* TlO3Cl [R3m], (11-20) face, 6.0 Å film: GAM ionization energy 6.62 eV
* Bi2Sb2Se3Te3 [P2/m], sheet, 1 layer: r²SCAN+D3(BJ) ionization energy 5.51 eV
* KNaGdTaO5 [P4/nmm], (100) surface, 11.3 Å film: GGA-PBEsol ionization energy 3.74 eV
* PdSr2O3 [Immm], (010) face, 8.0 Å film: GGA-PBEsol ionization energy 3.32 eV
* HNiOCl [R3m], (010) face, 4.9 Å film: r²SCAN ionization energy 6.52 eV
* LaSeO3F [P21/m], (010) surface, 14.7 Å film: GGA-PBEsol (remark: doubtful: the cells may differ in a second way, such as a distortion that only some of them made, so their differences needn't come from the stated change) ionization energy 6.61 eV
* SiBiTe3, sheet: GGA-PBEsol ionization energy 5.29 eV
* Ca2H3Br [P-3m1], (11-20) surface, 11.6 Å film: SCAN ionization energy 3.63 eV
* Mo2WSn2S10 [Cm], sheet, 1 layer: r²SCAN+D3(BJ) ionization energy 5.92 eV
* Cd2Zn3S2Se3 [R3m], (11-20) surface, 4.0 Å film: r²SCAN+D4 ionization energy 6.12 eV
* AlSc2Y3N6 [C2/m], (010) face, 14.7 Å film: HSE06 ionization energy 3.19 eV
* LaKS2 [R-3m], (11-20) face, 4.2 Å film: HSE06 ionization energy 5.42 eV